Calculated properties

Q: What does r²SCAN give for substitutional Hf on the Ga site (Hf_{Ga}) in rhombohedral ZnInGaO4 [R3m, No. 160] (ordered cell, defect charge +1)?
A: The off-center displacement of Hf is 0.01 Å.

Task: estimate the r²SCAN result for substitutional Hf on the C site (Hf_{C}) in 4H-SiC (4H structure, Hf relaxed to an interstitial-like position next to the vacant hexagonal carbon site, defect charge +2).
Answer: off-center displacement of Hf 1.50 Å